Relaxed structures from a DFT study of these cases:
- an O vacancy with added 2 H near the interface of orthorhombic Hf0.5Zr0.5O2(100) on amorphous SiO2
- an O vacancy near the interface of orthorhombic Hf0.5Zr0.5O2(100) on amorphous SiO2

They can include metastable forms and reference structures, such as a clean host or a free molecule. Learned potentials proposed many of the starting structures, and made any amorphous part.

A periodic cell (H2Hf25O173Si37Zr25, charge +2), relaxed in r2SCAN:
262
Lattice="11.3069 0 0 0.0483 11.343 0 0 0 25.8547" pbc="T T T"
O 11.168 10.284 0.027
O 6.715 1.078 0.149
O 2.858 6.011 0.154
O 4.93 7.656 0.205
O 9.29 1.885 0.285
O 0.318 6.772 0.315
O 7.248 8.837 0.254
O 4.86 4.108 0.4
O 2.432 10.917 0.362
Zr 2.424 1.841 0.926
Zr 9.101 4.119 0.924
Hf 1.078 4.962 0.895
Hf 3.542 9.283 1.003
Zr 11.284 8.61 1.163
Zr 6.819 10.7 1.242
Hf 5.91 2.777 1.345
Zr 4.636 5.845 1.262
Hf 10.457 0.612 1.417
Hf 8.224 7.401 1.388
O 8.786 10.733 1.74
O 4.25 1.593 1.774
O 10.906 3.694 1.818
O 6.583 6.199 1.851
O 1.853 8.448 1.872
O 7.687 3.325 2.423
O 2.026 3.421 2.432
O 5.321 10.094 2.391
O 0.926 1.1 2.458
O 8.887 5.614 2.587
O 4.164 7.927 2.636
O 9.911 7.93 2.55
O 6.49 1.026 2.739
O 3.224 5.598 2.661
O 11.037 10.237 2.675
O 0.703 6.128 2.946
O 5.289 4.019 3.011
O 7.485 8.659 2.985
O 3.005 10.739 3.041
O 9.783 1.617 3.112
Zr 4.596 0.514 3.596
Zr 0.257 2.865 3.591
Zr 7.052 5.115 3.629
Zr 2.417 7.334 3.584
Zr 9.265 9.703 3.696
Hf 5.641 8.593 3.932
Hf 7.947 1.817 4.002
Hf 3.42 4.083 3.992
Hf 10.302 6.306 3.995
Hf 1.247 10.901 3.958
O 3.495 1.993 4.463
O 10.319 4.245 4.516
O 5.819 6.532 4.477
O 1.242 8.805 4.496
O 8.085 11.096 4.533
O 0.508 1.3 5.037
O 5.07 10.335 5.013
O 7.296 3.56 5.054
O 2.75 5.82 5.123
O 9.566 8.099 5.06
O 1.67 3.57 5.227
O 8.461 5.844 5.245
O 3.934 8.086 5.24
O 6.18 1.295 5.34
O 10.702 10.4 5.263
O 4.681 4.26 5.717
O 0.167 6.525 5.73
O 6.954 8.804 5.721
O 2.453 11.095 5.728
O 9.167 2.023 5.771
Zr 4.574 6.345 6.248
Zr 0.08 8.633 6.232
Zr 2.31 1.823 6.269
Zr 9.114 4.087 6.284
Zr 6.859 10.88 6.268
Hf 10.396 0.654 6.58
Hf 5.851 2.888 6.627
Hf 1.366 5.141 6.641
Hf 8.127 7.42 6.591
Hf 3.626 9.683 6.555
O 6.429 6.259 7.144
O 1.919 8.538 7.117
O 4.141 1.741 7.191
O 10.95 3.977 7.176
O 8.697 10.875 7.194
O 0.834 1.153 7.622
O 5.368 10.237 7.622
O 7.614 3.433 7.704
O 3.146 5.657 7.702
O 9.879 7.984 7.671
O 4.248 7.978 7.832
O 11.09 10.236 7.8
O 2.01 3.404 7.934
O 8.77 5.699 7.888
O 6.525 1.141 7.983
O 5.258 3.953 8.432
O 0.735 6.253 8.366
O 3.078 10.797 8.394
O 9.769 1.775 8.475
O 7.512 8.659 8.455
Zr 9.326 9.787 8.838
Zr 0.201 2.908 8.949
Zr 6.926 5.219 8.925
Zr 2.469 7.43 8.866
Zr 4.715 0.646 8.952
Hf 10.199 6.442 9.201
Hf 5.574 8.72 9.187
Hf 1.239 10.855 9.157
Hf 7.899 1.914 9.256
Hf 3.427 4.069 9.336
O 1.195 8.775 9.646
O 5.712 6.648 9.682
O 10.297 4.335 9.869
O 3.532 1.981 9.997
O 8.366 11.338 10.039
O 0.601 1.23 10.145
H 7.586 8.87 10.154
O 5.264 10.476 10.237
O 2.736 5.845 10.273
O 9.576 8.19 10.279
O 7.44 3.636 10.426
O 10.75 10.378 10.363
O 8.419 5.99 10.463
O 3.901 8.248 10.522
O 6.198 1.509 10.647
O 1.62 3.563 10.632
O 4.721 4.342 11.022
O 11.294 6.552 11.045
O 7.09 8.934 10.999
O 2.277 10.86 11.121
H 9.258 2.231 11.2
Zr 4.473 6.443 11.445
Zr 2.186 1.58 11.535
Zr 9.06 4.341 11.538
Zr 0.166 8.663 11.463
Hf 10.056 0.397 11.672
Zr 6.751 11.111 11.722
Hf 1.256 5.278 11.871
Hf 8.338 7.505 11.969
Hf 5.899 3.099 12.141
O 6.409 6.379 12.179
O 1.867 8.247 12.286
Hf 3.379 9.544 12.332
O 10.863 3.989 12.531
O 0.26 1.503 12.621
O 8.483 11.321 12.627
O 3.034 5.828 12.844
O 10.958 10.343 12.939
O 3.471 0.981 12.978
O 9.965 8.171 12.954
O 8.819 5.806 13.074
O 5.215 10.423 13.086
O 6.069 1.314 13.157
O 7.478 3.827 13.24
O 4.646 7.789 13.168
O 1.895 3.288 13.281
Si 0.282 2.882 13.451
O 7.312 8.301 13.541
O 4.52 3.445 13.568
Si 6.119 7.251 13.585
Si 4.79 0.517 13.818
O 0.819 5.875 13.779
Si 10.386 9.298 14.074
Si 7.817 5.146 14.217
O 2.758 9.887 14.188
Si 2.298 6.141 14.34
Si 3.162 3.517 14.413
O 6.496 6.039 14.639
O 0.379 8.763 14.827
O 11.042 2.681 14.899
O 2.893 4.897 15.192
O 2.588 7.462 15.193
Si 1.943 8.953 15.217
O 9.235 9.605 15.154
O 4.766 0.673 15.432
O 2.866 2.342 15.48
O 8.695 4.959 15.538
O 0.376 0.268 15.973
Si 11.069 1.738 16.222
Si 4.101 1.834 16.399
O 9.541 7.337 16.435
O 5.053 3.157 16.543
O 9.514 1.541 16.603
Si 9.242 8.927 16.658
O 1.849 9.565 16.723
Si 9.435 5.757 16.767
O 10.827 4.987 17.061
Si 0.585 10.485 17.164
O 0.558 2.602 17.327
O 7.498 3.055 17.308
O 7.82 9.128 17.445
O 10.503 9.648 17.398
Si 6.047 3.572 17.763
O 3.666 1.392 17.893
Si 8.693 2.143 17.859
Si 11.093 3.781 18.135
O 6.121 5.147 18.157
O 8.662 5.572 18.152
O 0.881 11.331 18.508
O 8.061 0.914 18.676
O 9.734 3.07 18.7
Si 7.089 8.9 18.914
Si 7.351 5.797 19.035
O 5.566 2.731 19.053
O 5.472 9.048 19.175
O 0.675 4.297 19.349
O 7.322 7.368 19.324
Si 4.255 1.838 19.363
O 1.262 6.885 19.679
O 7.799 9.942 19.924
Si 8.446 0.05 19.984
Si 0.318 10.941 19.976
O 4.712 0.52 20.149
O 0.554 9.364 20.072
O 10.072 11.246 20.076
O 3.293 2.655 20.396
O 7.485 5.038 20.446
Si 1.156 5.422 20.37
O 3.084 8.708 20.389
Si 1.55 8.219 20.56
Si 4.689 8.774 20.594
O 2.624 5.1 20.932
O 0.996 0.436 21.13
O 5.081 4.367 21.188
O 7.984 0.883 21.262
O 5.192 7.418 21.335
Si 3.572 3.91 21.421
Si 4.691 0.135 21.727
Si 6.579 4.599 21.707
O 0.167 5.51 21.657
O 5.059 9.907 21.699
O 1.088 7.923 22.094
O 7.194 3.236 22.291
O 3.266 0.399 22.385
Si 7.233 1.639 22.433
Si 1.695 0.645 22.55
O 5.751 1.015 22.57
O 6.488 5.749 22.85
Si 0.443 6.612 22.815
Si 5.461 7.004 22.878
O 3.393 3.673 23.025
O 1.404 2.126 23.143
O 4.077 6.678 23.643
O 10.391 6.781 23.671
O 6.176 8.203 23.733
O 1.213 10.919 23.664
O 8.1 1.378 23.786
O 1.589 6.184 23.864
Si 2.518 2.847 24.108
Si 2.808 6.932 24.64
O 3.316 1.736 24.961
O 2.633 8.463 25.148
Si 5.879 8.674 25.226
Si 1.124 11.107 25.245
Si 7.92 1.905 25.27
Si 10.175 6.448 25.251
O 1.869 3.581 25.466
O 10.668 4.791 25.497
O 7.428 3.409 25.632
O 5.203 10.102 25.608
O 0.585 1.233 25.782
O 8.63 5.904 25.815
O 9.671 7.995 25.848

A periodic cell (H2Hf25O173Si37Zr25), relaxed in r2SCAN:
262
Lattice="11.3069 0 0 0.0483 11.343 0 0 0 25.8547" pbc="T T T"
O 11.205 10.25 0.019
O 6.756 1.037 0.143
O 2.881 5.99 0.132
O 4.95 7.636 0.197
O 7.275 8.815 0.223
O 9.328 1.858 0.262
O 0.358 6.761 0.294
O 4.885 4.087 0.384
O 2.465 10.905 0.359
Zr 2.44 1.822 0.938
Zr 9.138 4.095 0.928
Hf 1.108 4.962 0.948
Hf 3.569 9.28 1.046
Zr 11.313 8.584 1.171
Hf 5.929 2.753 1.339
Zr 4.658 5.821 1.263
Zr 6.858 10.663 1.262
Hf 10.487 0.588 1.422
Hf 8.245 7.373 1.377
O 8.824 10.714 1.721
O 4.272 1.565 1.76
O 10.945 3.656 1.81
O 6.613 6.165 1.824
O 1.879 8.423 1.869
O 0.966 1.058 2.448
O 7.714 3.289 2.402
O 2.055 3.379 2.439
O 5.339 10.06 2.394
O 9.934 7.897 2.538
O 3.226 5.559 2.635
O 8.923 5.582 2.556
O 4.184 7.888 2.628
O 6.507 0.991 2.727
O 11.062 10.21 2.675
O 0.729 6.096 2.907
O 7.505 8.661 2.927
O 5.313 3.995 2.985
O 3.035 10.695 3.021
O 9.815 1.593 3.089
Zr 4.624 0.482 3.606
Zr 0.295 2.817 3.61
Zr 7.092 5.081 3.623
Zr 2.451 7.314 3.606
Zr 9.299 9.664 3.704
Hf 5.67 8.569 3.938
Hf 7.978 1.785 3.997
Hf 3.457 4.053 3.996
Hf 10.342 6.268 3.998
Hf 1.28 10.858 3.978
O 5.852 6.509 4.432
O 3.537 1.96 4.457
O 10.37 4.206 4.489
O 1.267 8.774 4.485
O 8.121 11.069 4.511
O 0.539 1.255 5.032
O 7.323 3.519 5.02
O 9.608 8.056 5.028
O 5.094 10.317 5.034
O 2.798 5.792 5.101
O 1.723 3.528 5.226
O 8.509 5.777 5.181
O 3.962 8.074 5.228
O 6.212 1.261 5.321
O 10.732 10.355 5.267
O 7.001 8.784 5.621
O 9.2 1.969 5.726
O 4.707 4.221 5.7
O 0.238 6.498 5.692
O 2.505 11.059 5.716
Zr 4.616 6.335 6.249
Zr 2.359 1.777 6.293
Zr 9.15 4.029 6.275
Zr 0.105 8.613 6.276
Zr 6.893 10.852 6.261
Hf 8.166 7.381 6.537
Hf 10.398 0.595 6.626
Hf 5.864 2.846 6.632
Hf 1.431 5.117 6.639
Hf 3.692 9.675 6.615
O 11.015 3.984 7.13
O 6.471 6.162 7.053
O 1.976 8.555 7.122
O 4.177 1.685 7.215
O 8.691 10.808 7.204
O 0.871 1.103 7.604
O 7.624 3.411 7.649
O 9.924 7.909 7.603
O 3.217 5.642 7.69
O 5.462 10.221 7.699
O 8.829 5.638 7.804
O 4.36 7.962 7.8
O 11.045 10.192 7.837
O 2.06 3.382 7.949
O 6.565 1.124 7.964
O 7.527 8.473 8.207
O 9.797 1.841 8.34
O 0.828 6.248 8.321
O 5.278 3.911 8.43
O 3.117 10.772 8.409
Zr 0.214 2.875 8.91
Zr 6.975 5.205 8.869
Zr 2.591 7.422 8.861
Zr 9.134 9.684 8.942
Zr 4.825 0.604 9.05
Hf 10.289 6.37 9.106
Hf 1.241 10.781 9.136
Hf 5.737 8.701 9.248
Hf 7.915 1.923 9.27
Hf 3.498 4.023 9.383
O 1.271 8.723 9.647
O 5.77 6.621 9.655
O 10.361 4.338 9.785
O 8.559 0.104 9.97
O 3.582 1.96 10.031
O 0.586 1.194 10.113
O 9.74 8.073 10.161
O 7.438 3.674 10.333
O 2.779 5.805 10.274
O 8.431 5.999 10.345
O 3.935 8.184 10.434
O 10.777 10.277 10.382
O 5.221 10.4 10.373
O 6.293 1.388 10.597
O 1.649 3.522 10.649
O 7.45 9.177 10.562
H 9.418 2.279 10.944
O 0.07 6.499 11.015
O 4.805 4.384 11.081
O 2.226 10.864 11.088
Zr 0.219 8.611 11.443
Zr 2.174 1.56 11.508
Zr 9.083 4.33 11.457
Zr 4.483 6.481 11.452
Hf 10.083 0.405 11.568
Hf 8.32 7.631 11.658
Zr 6.804 10.913 11.845
Hf 1.302 5.241 11.858
O 6.42 6.817 12.1
Hf 6.022 3.183 12.285
O 1.913 8.317 12.319
H 8.072 3.025 12.531
O 10.852 4.015 12.495
Hf 3.337 9.719 12.464
O 8.47 0.122 12.586
O 0.241 1.502 12.592
O 8.625 5.798 12.942
O 3.077 5.869 12.86
O 9.871 8.151 12.864
O 10.919 10.325 12.928
O 3.371 0.76 12.979
O 7.225 8.958 13.034
O 4.574 8.019 13.123
O 6.075 1.347 13.16
O 1.812 3.286 13.307
O 5.212 10.483 13.252
Si 0.208 2.878 13.412
Si 6.149 7.828 13.415
O 4.324 3.15 13.5
O 6.584 4.435 13.717
Si 4.773 0.632 13.829
O 0.839 5.872 13.758
Si 10.299 9.268 14
Si 7.607 5.56 14.225
Si 2.308 6.145 14.333
O 2.634 9.919 14.299
Si 3.073 3.471 14.415
O 6.729 6.914 14.627
O 0.262 8.7 14.807
O 10.939 2.689 14.855
O 9.139 9.562 15.094
O 2.917 4.889 15.164
O 2.52 7.455 15.232
Si 1.812 8.919 15.241
O 4.726 0.776 15.451
O 8.499 5.229 15.531
O 2.748 2.361 15.554
O 0.338 0.31 15.965
Si 11.001 1.771 16.183
Si 4.027 1.889 16.425
O 9.453 1.556 16.593
O 4.954 3.231 16.574
O 9.547 7.429 16.563
Si 9.155 8.999 16.637
Si 9.347 5.844 16.767
O 1.677 9.515 16.759
O 10.713 4.997 16.983
Si 0.489 10.537 17.162
O 0.48 2.647 17.291
O 7.439 3.091 17.279
O 7.715 9.187 17.407
O 10.351 9.805 17.389
Si 5.998 3.626 17.748
Si 8.631 2.176 17.835
O 3.644 1.415 17.928
Si 11.01 3.827 18.084
O 6.085 5.2 18.145
O 8.637 5.604 18.184
O 0.769 0.033 18.508
O 8.005 0.952 18.666
O 9.67 3.102 18.68
Si 7.024 8.943 18.886
Si 7.31 5.84 19.034
O 5.544 2.794 19.058
O 5.411 9.084 19.17
O 0.6 4.369 19.285
O 7.273 7.415 19.304
Si 4.256 1.872 19.377
O 1.241 6.924 19.665
O 7.747 9.976 19.897
Si 8.393 0.084 19.968
Si 0.267 10.976 19.976
O 0.511 9.396 20.056
O 10.018 11.276 20.087
O 4.759 0.569 20.162
Si 1.119 5.452 20.334
O 3.278 2.662 20.415
O 7.434 5.076 20.443
O 3.044 8.747 20.406
Si 1.507 8.255 20.556
Si 4.651 8.803 20.599
O 2.586 5.098 20.882
O 0.944 0.454 21.143
O 7.92 0.909 21.246
O 5.038 4.403 21.208
O 5.167 7.447 21.326
Si 3.531 3.93 21.429
O 0.152 5.53 21.635
Si 4.683 0.166 21.734
Si 6.543 4.625 21.709
O 5.037 9.935 21.698
O 1.034 7.952 22.08
O 3.239 0.429 22.339
O 7.157 3.257 22.282
Si 7.207 1.661 22.445
Si 1.671 0.659 22.554
O 5.729 1.03 22.611
O 6.48 5.782 22.842
Si 0.436 6.62 22.808
Si 5.447 7.033 22.872
O 3.339 3.7 23.026
O 1.378 2.135 23.151
O 4.071 6.688 23.626
O 10.389 6.757 23.668
O 6.161 8.234 23.716
O 1.233 10.911 23.66
O 8.109 1.395 23.766
O 1.606 6.206 23.828
Si 2.499 2.847 24.126
Si 2.813 6.937 24.645
O 3.313 1.722 24.936
O 2.649 8.465 25.151
Si 5.888 8.668 25.231
Si 1.156 11.082 25.25
Si 7.948 1.882 25.273
Si 10.202 6.423 25.257
O 1.88 3.569 25.491
O 10.706 4.778 25.509
O 7.452 3.383 25.627
O 5.219 10.092 25.625
O 0.609 1.208 25.774
O 8.656 5.874 25.795
O 9.698 7.97 25.845

A periodic cell (H2Hf25O173Si37Zr25, charge -1, net moment 1 μB), relaxed in r2SCAN:
262
Lattice="11.3069 0 0 0.0483 11.343 0 0 0 25.8547" pbc="T T T"
O 11.183 10.263 0.011
O 6.722 1.062 0.128
O 2.865 6.008 0.147
O 4.928 7.65 0.217
O 7.25 8.839 0.234
O 9.3 1.876 0.258
O 0.335 6.782 0.297
O 4.871 4.121 0.366
O 2.437 10.924 0.362
Zr 2.405 1.841 0.946
Zr 9.102 4.12 0.926
Hf 1.083 4.977 0.945
Hf 3.545 9.312 1.076
Zr 11.287 8.605 1.18
Hf 5.895 2.778 1.331
Zr 4.632 5.834 1.288
Zr 6.826 10.695 1.262
Hf 10.454 0.606 1.421
Hf 8.219 7.398 1.384
O 8.791 10.735 1.71
O 4.24 1.593 1.753
O 10.907 3.679 1.799
O 6.586 6.194 1.828
O 1.852 8.44 1.865
O 0.93 1.083 2.442
O 7.674 3.316 2.393
O 2.012 3.408 2.417
O 5.309 10.078 2.389
O 9.902 7.922 2.544
O 3.18 5.582 2.641
O 8.886 5.607 2.554
O 6.471 1.019 2.709
O 4.147 7.91 2.65
O 11.026 10.233 2.669
O 0.685 6.117 2.908
O 7.475 8.671 2.941
O 5.269 4.037 2.964
O 3.002 10.712 3.002
O 9.775 1.616 3.079
Zr 4.593 0.51 3.613
Zr 0.249 2.849 3.605
Zr 7.051 5.116 3.632
Zr 2.412 7.327 3.624
Zr 9.264 9.688 3.717
Hf 7.935 1.811 3.995
Hf 3.41 4.082 4.006
Hf 10.295 6.298 4.003
Hf 5.642 8.584 3.953
Hf 1.25 10.874 3.976
O 3.477 1.988 4.425
O 5.811 6.525 4.44
O 10.316 4.234 4.479
O 1.228 8.79 4.478
O 8.073 11.094 4.486
O 0.492 1.279 5.018
O 7.277 3.551 5.02
O 9.559 8.087 5.043
O 5.048 10.331 5.012
O 2.739 5.815 5.111
O 1.663 3.557 5.208
O 8.461 5.823 5.194
O 6.159 1.288 5.285
O 3.937 8.077 5.252
O 10.707 10.374 5.261
O 6.956 8.802 5.647
O 9.154 2.005 5.719
O 4.668 4.256 5.683
O 0.173 6.516 5.693
O 2.464 11.079 5.694
Zr 2.286 1.807 6.284
Zr 9.099 4.077 6.28
Zr 4.572 6.347 6.291
Zr 0.051 8.622 6.286
Zr 6.84 10.88 6.266
Hf 10.354 0.631 6.604
Hf 5.832 2.881 6.628
Hf 8.117 7.418 6.596
Hf 3.629 9.674 6.611
Hf 1.354 5.139 6.661
O 4.119 1.728 7.145
O 10.94 3.972 7.133
O 6.428 6.225 7.092
O 1.913 8.537 7.101
O 8.671 10.824 7.134
O 0.82 1.125 7.603
O 9.883 7.939 7.64
O 5.391 10.223 7.642
O 7.608 3.419 7.661
O 3.143 5.657 7.684
O 8.781 5.667 7.823
O 11.021 10.226 7.835
O 6.491 1.149 7.899
O 1.982 3.403 7.919
O 4.258 7.977 7.859
O 0.738 6.261 8.334
O 7.504 8.56 8.294
O 9.746 1.754 8.363
O 5.24 3.938 8.387
O 3.033 10.814 8.357
Zr 4.728 0.623 8.95
Zr 6.978 5.202 8.936
Zr 2.479 7.446 8.889
Zr 9.202 9.745 8.9
Zr 0.151 2.919 8.965
Hf 7.884 1.888 9.238
Hf 10.182 6.371 9.237
Hf 1.186 10.886 9.164
Hf 3.432 4.055 9.331
Hf 5.703 8.694 9.282
O 1.206 8.83 9.63
O 5.702 6.606 9.663
O 10.323 4.34 9.836
O 3.524 1.976 9.921
O 8.157 11.258 9.851
O 0.595 1.271 10.159
O 2.752 5.84 10.242
O 9.614 8.164 10.232
O 7.357 3.624 10.34
O 5.119 10.443 10.254
O 8.381 5.965 10.399
O 10.663 10.467 10.398
O 3.881 8.205 10.532
O 6.15 1.437 10.578
O 1.659 3.575 10.619
H 9.32 2.134 10.712
O 7.036 8.938 10.902
O 4.705 4.306 11.021
O 0.074 6.619 10.983
O 2.274 10.891 11.106
Zr 4.484 6.412 11.435
Zr 0.135 8.729 11.426
Zr 2.234 1.61 11.51
Zr 6.762 10.959 11.629
Zr 9.007 4.019 11.691
Hf 10.082 0.546 11.82
Hf 1.255 5.313 11.847
Hf 8.275 7.524 11.82
Hf 5.965 3.048 12.099
O 6.398 6.423 12.173
O 1.827 8.31 12.29
Hf 3.383 9.546 12.279
O 10.995 4.035 12.47
O 8.498 11.142 12.513
O 0.442 1.478 12.702
H 9.397 2.268 12.749
O 3.037 5.867 12.83
O 3.542 1.046 12.94
O 9.924 8.223 12.875
O 8.804 5.84 13.04
O 10.984 10.399 12.996
O 6.157 1.28 13.126
O 4.627 7.826 13.149
O 5.194 10.419 13.082
O 1.958 3.343 13.265
O 7.358 3.931 13.312
Si 0.337 2.915 13.418
O 7.317 8.382 13.471
O 4.589 3.455 13.582
Si 6.121 7.349 13.55
Si 4.85 0.54 13.766
O 0.829 5.915 13.781
Si 10.353 9.301 14.026
Si 7.791 5.269 14.187
O 2.728 9.923 14.156
Si 2.31 6.173 14.32
Si 3.215 3.562 14.373
O 6.497 6.189 14.659
O 0.328 8.76 14.834
O 11.151 2.787 14.905
O 9.214 9.611 15.137
O 2.941 4.941 15.172
O 2.574 7.498 15.187
Si 1.907 8.98 15.159
O 4.803 0.712 15.397
O 2.898 2.402 15.473
O 8.651 5.047 15.543
O 0.397 0.334 15.965
Si 11.123 1.818 16.188
Si 4.138 1.868 16.352
O 5.094 3.186 16.547
O 9.564 7.381 16.496
O 9.558 1.636 16.565
Si 9.244 8.97 16.637
O 1.822 9.594 16.685
Si 9.425 5.793 16.758
O 10.814 5.009 17.057
Si 0.582 10.532 17.13
O 0.591 2.64 17.347
O 7.532 3.099 17.334
O 7.818 9.167 17.44
O 10.479 9.731 17.388
Si 8.737 2.181 17.839
Si 6.072 3.602 17.763
O 3.704 1.423 17.861
Si 11.108 3.816 18.129
O 6.132 5.176 18.174
O 8.681 5.598 18.169
O 0.836 0.014 18.496
O 8.121 0.923 18.632
O 9.764 3.088 18.719
Si 7.096 8.932 18.901
Si 7.367 5.83 19.038
O 5.593 2.756 19.057
O 5.478 9.068 19.175
Si 4.273 1.863 19.332
O 0.687 4.343 19.345
O 7.334 7.403 19.326
O 1.303 6.914 19.684
O 7.795 9.982 19.916
Si 8.463 0.081 19.963
Si 0.332 10.963 19.962
O 4.714 0.539 20.123
O 0.569 9.385 20.053
O 10.083 11.253 20.104
O 3.313 2.676 20.377
Si 1.179 5.452 20.373
O 3.097 8.75 20.412
O 7.492 5.082 20.458
Si 1.562 8.252 20.567
Si 4.705 8.803 20.6
O 2.643 5.112 20.932
O 1.009 0.448 21.125
O 7.981 0.94 21.219
O 5.093 4.378 21.203
O 5.2 7.447 21.341
Si 3.582 3.915 21.427
Si 4.698 0.169 21.704
Si 6.589 4.632 21.716
O 0.185 5.544 21.652
O 5.09 9.945 21.688
O 1.073 7.961 22.089
O 7.221 3.273 22.29
O 3.273 0.418 22.362
Si 7.245 1.674 22.419
O 5.754 1.067 22.533
Si 1.702 0.66 22.554
Si 0.453 6.64 22.824
O 6.495 5.782 22.853
Si 5.456 7.03 22.892
O 3.389 3.671 23.022
O 1.404 2.143 23.131
O 4.076 6.684 23.638
O 10.396 6.789 23.668
O 6.154 8.235 23.738
O 1.231 10.927 23.658
O 8.101 1.382 23.765
O 1.612 6.216 23.846
Si 2.512 2.855 24.125
Si 2.818 6.955 24.662
O 3.305 1.73 24.949
O 2.649 8.484 25.149
Si 5.861 8.681 25.248
Si 1.133 11.099 25.248
Si 7.923 1.897 25.264
Si 10.183 6.448 25.258
O 1.867 3.589 25.472
O 10.68 4.801 25.501
O 7.432 3.402 25.605
O 5.191 10.108 25.624
O 0.581 1.225 25.763
O 8.632 5.901 25.79
O 9.675 7.991 25.846
